compound	space group	case	method	remark	bulk modulus K [GPa]
CoAuSn2	P-3m1, trigonal	-	vdW-DF	-	83
Sr2LaInTe4	P2/m, monoclinic	-	PBEsol	-	36
NbVIr10	C2/m, monoclinic	on the lattice of ZrNbIr10	PET-MAD-S 1.6 (machine-learned potential)	-	247
V3C	Pnma, orthorhombic	-	r2SCAN	-	245
NaScSn2O6	R3, rhombohedral	-	PBEsol	-	147
IrPdGe2Si2	R-3m, rhombohedral	-	MACE-MPA-0 (machine-learned potential)	-	138
NaSrGeNbO6	F-43m	-	MACE-MPA-0 (machine-learned potential)	-	173
MoCr3Al2C2	P3m1, trigonal	-	PET-OMat-S (machine-learned potential)	-	171
V3Mo5	Im-3m, cubic	-	SevenNet-l3i5 (machine-learned potential)	-	244
W4AuGeC2	P-6m2, hexagonal	on the lattice of Cr4AuGeC2	SevenNet-0 (machine-learned potential)	-	667
Zr5IrGa2	I4/mmm, tetragonal	-	r2SCAN	-	125
Rn	P6_3/mmc, hexagonal	-	HSE06+D3	-	2
BaRu2Ga5	Immm	-	r2SCAN	-	52
TaAgGa2	P4/mmm, tetragonal	on the lattice of TaCuGa2	r2SCAN	-	228
MgNdNi2P2	P-3m1, trigonal	-	r2SCAN	doubtful: it relaxed to a cell whose proportions differ from the given one's by over 8%	101
CoPd3Sn4	P-3m1, trigonal	on the lattice of CoCu3Sn4	MACE-MPA-0 (machine-learned potential)	-	148